Simulation summary

PBE gives the neutral Pb vacancy (site 1 of 3) in Pb3GeSi3C5 (P3m1, trigonal) (36-atom cell) a mean outward displacement of first-shell atoms from the defect site of 0.039 Å and a maximum host-atom displacement Δr_max of 0.158 Å.
PBE gives a neutral Si vacancy (site 1 of 7) in Ge3Si7 (P1) (30-atom cell) a mean outward displacement of first-shell atoms from the defect site of -0.448 Å and a maximum host-atom displacement Δr_max of 1.097 Å.
PBEsol predicts that the neutral Se vacancy in Pb3S2Se (P-3m1, trigonal) (36-atom cell) has a mean outward displacement of first-shell atoms from the defect site of -0.098 Å and a maximum host-atom displacement Δr_max of 0.115 Å.
PBE gives the neutral O vacancy (site 2 of 4) in mullite-type Bi2Al4O9 (30-atom cell) a mean outward displacement of first-shell atoms from the defect site of -0.049 Å and a maximum host-atom displacement Δr_max of 0.178 Å.
LDA predicts that a neutral P-on-Se antisite in Mg4P2Se (P4/mmm) (28-atom cell) has a mean outward displacement of first-shell atoms from the defect site of -0.082 Å and a maximum host-atom displacement Δr_max of 0.095 Å.
PBE predicts that the neutral Si vacancy in TiSiC2 (P3m1, trigonal) (36-atom cell) has a mean outward displacement of first-shell atoms from the defect site of 0.289 Å and a maximum host-atom displacement Δr_max of 0.398 Å.
PBEsol gives the neutral P vacancy (next to 3 B and 1 Ga) in GaBP2 (P3m1, trigonal) (36-atom cell) a mean outward displacement of first-shell atoms from the defect site of 0.114 Å and a maximum host-atom displacement Δr_max of 0.639 Å.
rev-vdW-DF2 predicts that the neutral vacancy (site 1 of 2) in 2H graphite (C) (48-atom cell) has a mean outward displacement of first-shell atoms from the defect site of 0.014 Å and a maximum host-atom displacement Δr_max of 0.036 Å.
PBEsol gives a neutral Hf vacancy in HfTiSi2 (Pmn21) (32-atom cell) a mean outward displacement of first-shell atoms from the defect site of -0.090 Å and a maximum host-atom displacement Δr_max of 0.133 Å.
r2SCAN predicts that the neutral C vacancy in Sr2Sc2CAs2 (P-6m2, hexagonal) (28-atom cell) has a mean outward displacement of first-shell atoms from the defect site of 0.289 Å and a maximum host-atom displacement Δr_max of 0.289 Å.
r2SCAN gives a neutral Al vacancy (next to 2 As and 2 P) in GaAl2PAs2 (Cm) (36-atom cell) a mean outward displacement of first-shell atoms from the defect site of -0.037 Å and a maximum host-atom displacement Δr_max of 0.123 Å.
PBEsol gives a neutral Pd-on-Fe antisite in L12 Pd3Fe (32-atom cell) a mean outward displacement of first-shell atoms from the defect site of 0.036 Å and a maximum host-atom displacement Δr_max of 0.036 Å.